First-principles data

formula; symmetry; case; theory; result
orthorhombic titanium tin selenide TiSnSe4; Pmn21; two-dimensional crystal, 2-layer-thick film; r2SCAN; calculated bandgap energy 0.00 eV
trigonal gallium aluminum phosphide GaAl2P3; P3m1; neutral P on the Ga site (PGa), supercell size: 24 atoms; PBE+D3(BJ); "calculated largest energy gap near the Fermi level 0.457 eV; calculated HOMO-LUMO energy gap ΔEHL 0.000 eV"